First-principles data

crystal, space group, case, functional, remark, substitution energy [eV]
Ir3LuB2, P6/mmm, "Sr_{Lu} defect, 1 out of 6", r2SCAN, -, 1.43
Al2Ni5Ge, C2/m, "Cu_{Al} defect, 1 out of 8", r2SCAN+rVV10, doubtful: it includes the strain energy of another functional's geometry, 0.78
Sc4NS, C2/m, "Br substituting for S, 1 in 6", HSE06, -, 2.81
Al3GaP2As2, P-4m2, "Ge_{Al} defect (next to 4 As), 1 out of 12", HSE06, -, 2.15
chalcopyrite AlAgTe2, -, "As_{Ag} defect, 1 out of 8", r2SCAN, -, 2.06
NbKO3, P4mm, "Mo_{Nb} defect, 1 out of 6", PBEsol, -, 2.65
Ge5Si, R32, "Sn substituting for Si, 1 in 8", HSE06, doubtful: it includes the strain energy of another functional's geometry, 0.28
AlIn3Cu4Se8, P1, "Zn_{In} defect (site 1 of 3), 1 out of 6", PBEsol, -, 0.00
Ca2AuAg, Fm-3m, "Cu substituting for Au, 1 in 8", r2SCAN, -, 1.71
Ga2ZnCuRh4, P4/mmm, "Pt_{Cu} defect, 1 out of 4", OFR2, doubtful: it includes the strain energy of another functional's geometry, 0.62
Zr3O, P6322, "Br substituting for O, 1 in 6", SevenNet-l3i5 (machine-learned potential), -, 4.79
AuAg5Zn6, Cmmm, "Al substituting for Zn (next to 6 Ag and 2 Au), 1 in 18", r2SCAN, -, -0.12
Mg3La2Zn3, R3m, "Ni substituting for Zn (site 1 of 3), 1 in 12", r2SCAN, doubtful, 0.52
Zn4Cu2Mg, I4/mmm, "In_{Mg} defect, 1 out of 4", vdW-DF3-opt1, -, 0.82
MnCo2Ge, Fm-3m, "Cd substituting for Mn, 1 in 8", PBEsol, -, 1.83
Al5Ru8Ti3, I4mm, "Sn_{Al} defect (site 1 of 5), 1 out of 10", PBEsol, -, 0.82
GaB5P6, P1, "Ge_{B} defect (site 3 of 5), 1 out of 10", r2SCAN, -, 2.34
Pd20Te7, R-3, "Bi_{Pd} defect (site 3 of 4), 1 out of 20", r2SCAN+SOC, doubtful: it includes the strain energy of another functional's geometry, 1.00
C15 Cr2Ti, -, "In_{Ti} defect, 1 out of 8", r2SCAN, -, 1.15
Al, P31m, "Hg_{Al} defect (site 1 of 4), 1 out of 54", r2SCAN, -, 0.72
Sc8As3SeS4, R-3m, "Sn_{As} defect, 1 out of 6", PBEsol, -, 2.16
NaMgSb, P4/nmm, "Ca substituting for Mg, 1 in 16", PET-MAD-S 1.6 (machine-learned potential), -, -0.40
bcc V, -, "Sb_{V} defect, 1 out of 32", PBEsol, -, -0.71
V2CaO6, C2/m, "Nb_{V} defect, 1 out of 6", r2SCAN, doubtful: it includes the strain energy of another functional's geometry, -0.98
RhKTe2, R-3m, "Mn_{Rh} defect, 1 out of 7", PBEsol, -, 0.97
NbSiSb, P4/nmm, "Ga_{Sb} defect, 1 out of 8", PET-OMat-S (machine-learned potential), -, 0.22
CuLaCaSe2Te, Cmcm, "Pb_{Cu} defect, 1 out of 6", PET-OMAD-S (machine-learned potential), -, 1.90
Ga4Nb2Ti, I4/mmm, "vanadium on the Ti site, 1 out of 4", r2SCAN+D3(BJ), -, 1.24
Al4NPAs2, Pmm2, "O substituting for N, 1 in 4", LDA, -, -2.31
W2Se3Te, Pmm2, "Bi substituting for Te, 1 in 4", rVV10, -, 1.47
VWS2Se2, P1, "Bi_{S} defect (site 4 of 4), 1 out of 8", r2SCAN, doubtful: it includes the strain energy of another functional's geometry, 2.40
Al3InB2As6, P1, "Pb_{Al} defect (site 2 of 3), 1 out of 6", MACE-MPA-0 (machine-learned potential), -, 1.68